Al4GaAs4Sb (space group Cm), tellurium replacing arsenic (site 4 of 4), substituted fraction x = 1/12 by PBE+D3(BJ) (remark: doubtful: the moment doesn't fit the electron count, so bands are partly filled on this k-mesh) -> net spin moment of the cell 0.509 μB, largest spin moment on one atom 0.012 μB
InGaAl2O6 (space group R3), neutral Al vacancy (site 2 of 2), 40-atom cell by DFT-PBE -> net spin moment of the cell 3.001 μB, largest spin moment on one atom 0.373 μB
hexagonal perovskite NiRbCl3, lithium replacing nickel, substituted fraction x = 1/6 by DFT-PBEsol -> net spin moment of the cell 9 μB, largest spin moment on one atom 1.264 μB
Na2MgSn (space group P63/mmc), neutral Mg vacancy, under +1.5% of biaxial strain in the (0001) plane, 32-atom cell by TPSS (remark: doubtful) -> net spin moment of the cell 0.180 μB, largest spin moment on one atom 0.023 μB
InSbNi2O6 (space group R3), neutral antimony-on-nickel antisite defect (site 2 of 2), simulation box of 40 atoms by TPSS (remark: not the ground state; doubtful: the moment doesn't fit the electron count, so bands are partly filled on this k-mesh) -> net spin moment of the cell 13.36 μB, largest spin moment on one atom 1.578 μB
Al4Se3S (space group P3m1), cadmium replacing aluminum (site 2 of 4), substituted fraction x = 1/16 by PBE+D3 (remark: doubtful: the moment doesn't fit the electron count, so bands are partly filled on this k-mesh) -> net spin moment of the cell 0.556 μB, largest spin moment on one atom 0.027 μB
CsMnI3 (cesium manganese iodide) (space group P6_3/mmc), neutral vacancy on the manganese sublattice, simulation box of 30 atoms by DFT-PBE -> net spin moment of the cell 3.001 μB, largest spin moment on one atom 4.311 μB
Hg3Al2S6 (space group R3), Sn substituting for Al (site 1 of 2), 1 in 6 by TPSS -> net spin moment of the cell 0.997 μB, largest spin moment on one atom 0.201 μB